Computed values

## CuKMnS2 (I-4m2)
PBEsol results
bulk modulus: 40 GPa

## AlHf3N (Cmcm), Cl(N) center, site fraction 1/6
rSCAN results
remark: doubtful: it includes the strain energy of another functional's geometry
ΔE_sub: 3.48 eV

## ordered Sn0.125Si0.875C (Pm)
PBE results
bulk modulus: 198 GPa

## Si-I, P(Si) center, site fraction 1/32
revPBE results
ΔE_sub: 0.31 eV

## Hf2N6W3Zr (P3)
PBE results
density of states within about 0.4 eV of the Fermi energy: 0.146 states/eV per atom

## InAlS3 (Cm), sheet, 1 layer
PBE+D3(BJ) results
cleaving energy: 0.31 J/m^2

## GeO4Ti (I4_1md)
LDA results
remark: doubtful: the cell and its end members may not have kept one structure
ΔE_mix vs. P42/mnm GeO2 and P42/mnm TiO2: 44.63 meV atom⁻¹

## HfTe3 (P2_1/m), atomically thin sheet, 3 ML
PBEsol results
vacuum work function: 4.72 eV

## BiSb3Se2Te4 (Cm), atomically thin sheet, 2 ML
HSE06@PBE results
remark: doubtful
electron affinity: 4.19 eV

## PtTe (R-3m), atomically thin sheet, 1-layer
rev-vdW-DF2 results
vacuum work function: 4.82 eV

## Al4W (I4/m), (110) surface, 9.3 Å slab
BLYP results
remark: doubtful: it includes the strain energy of another functional's geometry
surface energy σ: 1.02 J/m^2

## BiSeI (Pnma), Pb substituting for Bi, 1 in 8
LDA results
remark: doubtful
M_tot per cell: 0.001 Bohr magnetons
maximum site-projected spin moment: 0.000 Bohr magnetons

## hcp Ru (P6_3/mmc), (11-20) surface, 5.4 Å slab
PBE results
surface energy σ: 3.32 J/m^2

## O3SnZn, film with its surfaces parallel to the (001) planes, ~12 Å thick
PBE results
ionisation energy: 7.95 eV

## O8TaTiV2 (P2/m)
PW91 results
total magnetic moment per atom: 0.25 μ_B/atom

## cubic Ge2In2O7, Pb(In) center, site fraction 1/8
PBEsol results
remark: doubtful
M_tot per cell: 0.104 Bohr magnetons
maximum site-projected spin moment: 0.027 Bohr magnetons

## Cd4MgSe2Te3 (I-4m2), (100) surface, 9.0 Å slab
r2SCAN results
remark: doubtful: it includes the strain energy of another functional's geometry
surface energy σ: 0.32 J/m^2

## ordered Ge0.875Si0.125 (R3), As(Ge) center (site 2 of 3), site fraction 1/28
PBEsol results
lattice parameter a: 9.755 Å
unit-cell parameter c: 6.012 Å
⟨d⟩ from the doped site to its 4 NNs: 2.498 Å
volume change per atom: 0.408 %

## F6K2Ti (P-3), V(K)^{0} center, 27-atom supercell, elemental reference states
SevenNet-l3i5 (machine-learned potential) results
ΔEf: 5.45 eV

## ordered CsCl0.5I0.5 (R-3m), (11-20) surface, 10.0 Å slab
PBE0@PBE results
calculated energy gap: 5.41 eV

## Al2As3Ga4P3 (Cm), Si(P) center (next to 1 Al and 3 Ga), site fraction 1/9
RPBE+D3 results
calculated largest energy gap near the Fermi level: 1.143 eV
calculated energy separation between the highest filled and lowest empty states: 0.000 eV

## CaI8Pb3 (P-3m1), atomically thin sheet, 1-layer
HSE06@PBE results
electron affinity: 3.35 eV

## O4SiTi (Cmmm), V(Si)^{0} center, 24-atom host supercell
PBE results
M_tot per cell: 3.936 Bohr magnetons
maximum site-projected spin moment: 0.995 Bohr magnetons

## Al4Cu (Immm), (010) surface, 7.7 Å slab
PW91 results
vacuum work function: 4.48 eV

## BInP2 (R3m), H(i)^{0} center, 28-atom supercell, elemental reference states
SCAN results
remark: doubtful: it includes the strain energy of another functional's geometry
ΔEf: -0.14 eV

## GaLiMg2 (Fm-3m), Ag(Li) center, site fraction 1/8
r²SCAN+rVV10 results
remark: doubtful: the k-mesh, or the interpolation on it, may be too coarse
density of states within about 0.4 eV of the Fermi energy: 0.204 states/eV per atom

## AsFeSi (F-43m), V(Si)^{0} center, 24-atom supercell, elemental reference states
AM05 results
ΔEf: 1.38 eV

## CrO4Ta (Cmmm), V(O)^{0} center (next to 2 Cr and 1 Ta), 24-atom supercell, elemental reference states
PBEsol results
ΔEf: 5.12 eV

## Ba2O9Sn3Sr (P-3m1), V(Sn)^{0} center (site 1 of 2), 30-atom host supercell
PBE results
calculated largest energy gap near the Fermi level: 0.978 eV
calculated energy separation between the highest filled and lowest empty states: 0.000 eV

## Ruddlesden-Popper Ba2PbO4 (I4/mmm), (001) surface, 19.9 Å film
LDA results
remark: doubtful: it includes the strain energy of another functional's geometry
surface energy σ: 0.84 J/m^2

## GeSeSnTe (R3m), (11-20) surface, 6.3 Å slab
HSE06 results
calculated energy gap: 0.91 eV

## Ge2O8SiSn (P1)
r2SCAN results
volume: 15.5 Å3/atom